DFT results

| crystal | space group | case | theory | remark | result | experiment |
|---|---|---|---|---|---|---|
| rhombohedral Co₂Ge₃Se₃ | R3̄, no. 148 | element: Ge | r²SCAN+rVV10, harmonic | - | root-mean-square displacement of Ge along one axis at 298 K by r2SCAN with dispersion forces 0.073 Å | - |
| Zr2Nb5 | I4/mmm | - | anisotropic Eliashberg theory in PBEsol | - | superconducting temperature by anisotropic Eliashberg theory 14.9 K | - |
| orthorhombic Nb₂NiS₅ | Cmcm, no. 63 | - | r²SCAN+rVV10 | - | spin polarisation of the current, negative for the minority spin 0.0 %; root-mean-square Fermi velocity 1.78 10⁵ m/s; lowest plasma frequency of any direction 0.14 eV; resistivity times mean free path 157.5 10⁻¹⁶ Ω m²; resistivity times mean free path, along the best axis 65.5 10⁻¹⁶ Ω m²; highest plasma frequency 1.28 eV | - |
| hexagonal BaKGe₆ | P6̄m2, no. 187 | - | r²SCAN+rVV10 | - | volume 25 Å³/atom | - |
| monoclinic zinc tungsten oxide (ZnWO₄) | P2/c, no. 13 | - | r²SCAN+rVV10 | - | static permittivity 17 | static permittivity = 16.6 |
| C14 Laves phase Tc₂Sc | - | - | r2SCAN | - | density 7.95 g/cm³; energy above competing phases -109 meV/atom; cohesive energy 5.84 eV/atom; states at Fermi level 1.05 per eV per atom | - |
| K2Be3SiAs4 | C222 | - | r2SCAN | without LO-TO splitting | top optical phonon 531 cm-1 | - |
| KIr2Sb2 | I4/mmm | - | r²SCAN+rVV10 | - | density 8.97 g/cm³; energy above competing phases 40 meV/atom; cohesive energy 4.66 eV/atom; states at Fermi level 0.33 per eV per atom | - |
| orthorhombic Pt₅Pr₄Sr | Cmcm, no. 63 | - | r²SCAN+rVV10 | 4f moments left out | net moment 0.0 μB/atom | - |
| tetragonal Pb₃BaNa | I4mm, no. 107 | - | r2SCAN | - | volume 35 Å³/atom | - |
| tetragonal Ga₄Sr | I4/mmm, no. 139 | - | isotropic Eliashberg theory in PBEsol | - | superconducting temperature by isotropic Eliashberg theory 0.0 K | - |
| tetragonal anhydrous lithium hydroxide (LiOH) | P4/nmm, no. 129 | - | r²SCAN, averaged at 300 K | - | mean hole mass 3.43 mₑ | - |
| cubic Tc₂TiSi | Fm3̄m, no. 225 | - | r2SCAN | - | logarithmic mean energy of the phonons that couple 19.9 meV; London penetration depth without defects in r2SCAN 46 nm; coherence length without defects in r2SCAN 61 nm; spread of the superconducting gap over the Fermi surface in r2SCAN 31 %; product of λ and the phonons' mean square energy in r2SCAN 347 meV² | - |
| tetragonal ZnCu₅BaP₂ | P4/mmm, no. 123 | - | r2SCAN | - | energy of formation -0.4 eV/atom | - |
| trigonal SnAlCaH | P3m1, no. 156 | - | HSE06 | - | calculated band gap 0.9 eV | - |
| LiNiGe | P4/nmm | - | PBEsol | - | phonon-limited resistivity at 300 K 20 μΩ cm | - |